At the r2SCAN+D3(BJ) level, L10 VRh shows a DOS within ~0.4 eV of E$_F$ of 1.021 states/eV per atom.
At the SG4 level, the Sr$_5$Zn$_2$(001) surface [C2/c] (8.1 Å film) (remark: doubtful: it includes the strain energy of another functional's geometry) shows a γ$_{surf}$ of 0.49 J/m².
According to PET-OMat-S (machine-learned potential), the (11-20) surface of CrTiSiN [R3m] (7.2 Å film) has a γ$_{surf}$ of 1.65 J/m².
According to mBJ, InGa3V4O16 [C2] (remark: doubtful) has a hole eff. mass (directional harmonic avg.) of 1.692 m₀.
At the HSEsol level, V$_\text{Si}^{×}$ in a sheet of SiS (silicon monosulfide) (48-atom cell) shows a calculated largest eigenvalue gap in the neighborhood of the Fermi level of 1.067 eV and a calculated E$_{LUMO}$ − E$_{HOMO}$ of 1.067 eV.
At the DFT-LDA level, Sc substituting for Zr (site 2 of 2) in Sr2Zr3O8 [C2/m] (1 in 6) (remark: doubtful: it includes the strain energy of another functional's geometry) shows a substitution energy E$_{sub}$ of 2.62 eV.
According to HSE06 hybrid DFT, Bi$_\text{Au}^{×}$ (site 2 of 2) in Au$_4$In$_{10}$Bi [P$\bar{1}$] (30-atom cell) has a DOS within ~0.4 eV of E$_F$ of 0.329 states/eV per atom.
According to r2SCAN meta-GGA, the Sr$_3$Ni$_3$Ga$_4$(11$\bar{2}$0) surface [R3m] (20.5 Å film) has a DOS within ~0.2 eV of E$_F$ of 0.516 states/eV per atom.
According to r2SCAN meta-GGA, a neutral Co vacancy (next to 9 Co and 3 Fe) in FeCo3 [R-3m] (36-atom cell) has a DOS within ~0.4 eV of E$_F$ of 0.766 states/eV per atom, a spin polarization near the Fermi level of -64.62 %, a total spin magnetic moment of the cell of 72.67 μB and a largest on-site spin moment of 2.889 μB.
According to r2SCAN meta-GGA, V$_\text{Sc}^{×}$ in Sc$_3$Ir$_2$CoSn$_3$ [P$\bar{6}$2m] (27-atom cell) has a DOS within ~0.4 eV of E$_F$ of 0.582 states/eV per atom, a spin polarization near the Fermi level of -1.81 %, a total spin magnetic moment of the cell of 1.278 μB and a largest on-site spin moment of 1.186 μB.
According to DFT-LDA, a neutral C vacancy in KAg3CdC6N6 [P312] (34-atom cell) has a total spin magnetic moment of the cell of 2.001 μB and a largest on-site spin moment of 1.182 μB.
At the DFT-LDA level, YbNi$_2$As$_2$ [Fmmm] shows a DOS within ~0.4 eV of E$_F$ of 0.578 states/eV per atom.
At the r2SCAN-L level, V$_{12}$Al$_3$Ge [Pmmm] shows a DOS within ~0.4 eV of E$_F$ of 1.346 states/eV per atom.
According to r2SCAN meta-GGA, B$_\text{Al}^{×}$ in AlBN$_2$ [R3m] (64-atom cell, from the pure elements) has a ΔE$_f$ of 0.27 eV.
According to HSE06 hybrid DFT, a (100) slab of CuTa$_2$O$_6$ (copper(II) tantalate) [Imm2] (5.7 Å film) has an E$_{vac}$ − E$_{VBM}$ of 7.67 eV.
At the HSE06 hybrid DFT level, HgAl$_2$S$_4$ [I$\bar{4}$] shows a calculated largest eigenvalue gap in the neighborhood of the Fermi level of 3.209 eV and a calculated E$_{LUMO}$ − E$_{HOMO}$ of 3.209 eV.
At the DFT (PBEsol) level, Nb$_8$Ge [Fmmm] (remark: without LO-TO splitting) shows a top zone-centre optical mode of 229 1/cm.
According to r2SCAN+D3(BJ)-ATM, V$_\text{Al}^{×}$ (site 1 of 2) in Nb$_{12}$MoAl$_3$ [Pmmm] (32-atom cell) has a DOS within ~0.4 eV of E$_F$ of 0.992 states/eV per atom.
At the r2SCAN meta-GGA level, Ir$_\text{Sc}$ in 2H-ScCuO$_2$ (1 in 8) shows a substitution energy E$_{sub}$ of 8.35 eV.
According to r2SCAN+D3(BJ)-ATM, Li$_\text{i}^{×}$ in LaLuNb$_2$O$_8$ [P2] (24-atom cell) has a total spin magnetic moment of the cell of 1 μB and a largest on-site spin moment of 0.192 μB.
According to r2SCAN meta-GGA, V$_\text{Al}^{×}$ (next to 6 Al, 2 Pt and 6 Rh) in Rh$_5$PtAl$_6$ [Cmmm] (36-atom cell, from the pure elements) has a ΔE$_f$ of 2.20 eV.
At the HSE06 hybrid DFT level, the AgZn$_2$Ga(11$\bar{2}$0) surface [R3m] (7.3 Å film) shows an E$_{vac}$ − E$_F$ of 4.02 eV.
At the r2SCAN+D3(BJ) level, V8Au2AlSiB4 [Imm2] shows a heat of formation of -0.34 eV/atom.
According to B3PW91, Cd3Hg3S2Se4 [P1] (remark: doubtful: it includes the strain energy of another functional's geometry) has an enthalpy of mixing ΔH$_{mix}$ from the Cc end members Cd$_3$SSe$_2$ and Hg$_3$SSe$_2$ of 0.130 meV/atom.
At the r2SCAN meta-GGA level, Li substituting for Sn in alpha-Sn [Fd-3m] (1 in 32) shows a unit-cell parameter a of 6.545 Å, a mean dopant-site bond length (CN = 4) of 2.670 Å and a relative change in volume per atom of -0.990 %.
At the vdW-DF2 level, Ir substituting for Cu in La2CuO4 [Cmce] (1 in 4) shows a DOS within ~0.4 eV of E$_F$ of 0.127 states/eV per atom.
At the r2SCAN-L level, Ta$_\text{Nb}$ in Hf$_2$NbSb [P4/mmm] (12.5% Ta) shows a DOS within ~0.4 eV of E$_F$ of 0.665 states/eV per atom.
According to HSE06 hybrid DFT, the Ge$_3$C(11$\bar{2}$0) surface [R$\bar{3}$m] (3.6 Å film) has a calculated direct band gap of 0.558 eV.
At the HSE06 hybrid DFT level, the (001) surface of AlNbO4 [P2/c] (4.9 Å film) shows an E$_{vac}$ − E$_{CBM}$ of 3.70 eV.
At the r2SCAN meta-GGA level, the (100) surface of YZrAs [I4/mmm] (6.1 Å film) shows an E$_{vac}$ − E$_F$ of 3.27 eV.
According to r2SCAN meta-GGA, Bi$_\text{Ge}$ (site 10 of 12) in ordered Sn$_{0.25}$Ge$_{0.75}$ [Cm] (1 in 36) has a DOS within ~0.4 eV of E$_F$ of 0.115 states/eV per atom.
According to r2SCAN meta-GGA, BaOsF$_6$ [R$\bar{3}$m] has a largest on-site spin moment of 1.210 μB.